{"formula": "cubic ordered Mg₀.₁₂₅Zn₀.₈₇₅Se", "sg": "F4̄3m", "case": "manganese interstitial, an ordered alloy", "xc": "HSE06", "remark": "a lower state may be missing; this method missed its lab check on levels", "emission linewidth at 300 K for hole capture by the +1 charge state [eV]": 0.52}
{"formula": "gaseous PO", "case": "name: phosphorus monoxide", "xc": "binary-encounter-Bethe (BEB) theory on G0W0 levels//ωB97X-D3(BJ)", "remark": "this method missed its lab check", "peak value of the total electron ionisation cross-section Q_ion [Å²]": 4.82}
{"formula": "bixbyite diindium trioxide", "sg": "Ia3̄", "case": "rhenium replacing indium, on the In site with 6 O neighbours at a mean 2.19 Å, net spin 1 μB at charge +3 and 2 μB at charge +2", "xc": "HISS + one-dimensional multiphonon theory with HSE06 coupling", "remark": "such values missed their lab check badly, and real capture can be far faster", "σn (direct multiphonon, 300 K, q = +3) [cm²]": 8.1e-15}
{"formula": "fluorinated monoclinic ZrO2(-111), with 18.0 F per nm²", "case": "ligand transfer F* + NbCl5 → Cl* + NbFCl4, which hands Cl to a top Zr atom (originally bonded to 5 F and 3 O), 1.33 nm² cell", "xc": "r2SCAN+rVV10", "remark": "other bonds change too; the product has a lower form; the starting site has a lower form; the surface is metastable, as it has a lower form", "difference in zero-point vibrational energy between the separated products and the separated reactants [eV]": 0.00}
{"formula": "HfO₂:N,H in the polar Pca21 orthorhombic phase, 3.12% N and 3.12% H anion-site substitution", "case": "stress-free, Hf32O60N2H2 cell, single domain, axis 1 the long one and 3 along the polarization as counted from fluorite", "xc": "r2SCAN+rVV10", "e33 (clamped-ion) [C/m²]": 0.59, "internal-relaxation part of the piezoelectric stress coefficient e33 [C/m²]": -1.67, "clamped-ion elastic stiffness constant c33 [GPa]": 453}
{"formula": "AgBiP₂Se₆ monolayer with the CuInP₂S₆ prototype structure", "case": "relaxed from a polar start, dipole pointing up", "xc": "r2SCAN+rVV10", "remark": "this method missed its lab check", "height of the mobile cation above the mid-plane of the layer [Å]": 0.240}
{"formula": "SnF₄ (001)", "case": "ligand transfer F* + BCl3 → Cl* + BFCl2, which hands Cl to a top Sn atom (originally bonded to 6 F; already with 1 Cl in place of as many F), 1.65 nm² cell", "xc": "r2SCAN+rVV10", "remark": "not checked against measurements", "initial-state adsorption energy E_ads (negative values indicate binding) [eV]": -0.29, "final-state energy before desorption, relative to the separated reactants [eV]": 0.35, "reaction energy ΔE = E(separated products) − E(separated reactants), lowest-energy surface structure found [eV]": 0.03}
{"formula": "F-43m InP containing 6.1×10²⁰ cm⁻³ of Pb_In defects (3.12% of In sites)", "case": "periodic array of neutral dopants, at the undoped r2SCAN+rVV10 lattice, no spin-orbit coupling", "xc": "LAK on r2SCAN geometries", "remark": "not checked against measurements; its carriers are neither clearly free nor bound", "total moment μ_tot per dopant [μB]": 0.99, "local spin moment m_Pb [μB]": 0.16, "mag. moment on the atoms bonded to Pb [μB]": 0.47}